Simulation summary

At the HSE06 on r2SCAN geometries level, an O atom (bonded to 1 In and 3 Zn; 3.43 Å from the defect) at interstitial H (charge -1; as a hydroxyl; nearest metals Zn at 2.5 Å, Zn at 2.6 Å, Zn at 2.7 Å, In at 2.8 Å and Zn at 3.0 Å) in amorphous indium-zinc oxide (1:1 In:Zn) (remark: such values missed their lab check; a learned potential made the glass; it may ionize in a larger cell; metals trap two of the electrons, and in HSE06 such forms are almost never as stable as charge +1; includes a lasting rearrangement of the glass) shows a ¹⁷O quadrupolar coupling constant C_Q of -1.21 MHz.
At the r²SCAN level, an O atom (bonded to 2 In and 2 Zn; 3.88 Å from the defect) at an O vacancy holding one H (charge +1; as H on metal; the missing O was bonded to 2 In and 2 Ga; nearest metals Ga at 1.9 Å, In at 2.2 Å, Ga at 2.6 Å, In at 2.8 Å and In at 3.5 Å) in melt-quenched amorphous InGaZnO₄ (quench rate 270 K/ps) (remark: such values missed their lab check; a learned potential made the glass) shows a ¹⁷O quadrupolar coupling constant C_Q of -2.38 MHz and an asymmetry ηQ of the quadrupole coupling tensor of 0.61.